Ba4LiAg3Hf2S10 in P1 by mBEEF (remark: doubtful: it includes the strain energy of another functional's geometry) → energy of mixing from Ba2Li2HfS5 and Ba2Ag2HfS5 in the C2/m structure -3.602 meV/atom